First-principles data

Q: What does r2SCAN+D4 give for AgHg2F3 in C2/m?
A: The exfoliation energy is 35.5 meV/Å².

Q: What does r2SCAN, against HSE06's band edges give for interstitial Rh in AgPS in Pnma?
A: The defect's donor level, below the conduction-band bottom is 0.74 eV, the defect's acceptor level, above the valence-band top is 0.67 eV and the defect's deepest level, from the nearer band edge is 0.22 eV.

Task: estimate the r2SCAN+rVV10 result for the (0001) surface of Ca2GdO3 in P-3m1.
Answer: surface energy 1.28 J/m2

Task: estimate the DFT (r2SCAN) result for ZrWMo in Imma, orthorhombic.
Answer: energy of formation -0.13 eV/atom

Q: What does DFT (r2SCAN) give for zabuyelite (lithium carbonate) in C2/c, monoclinic?
A: The net moment is 0.00 μB/atom.

Q: What does DFT (r2SCAN) give for Ba$_2$Mg$_2$Al$_{15}$(10$\bar{1}$1) in R$\bar{3}$m, rhombohedral?
A: The work function is 3.43 eV.

Q: What does DFT (r2SCAN) give for AgMg$_2$AlSe$_4$(010) in Pmn2$_1$, orthorhombic?
A: The surface energy is 0.44 J/m2.

Q: What does DFT (r2SCAN) give for Nb$_5$Sn in P$\bar{3}$m1, trigonal?
A: The net moment is 0.00 μB/atom.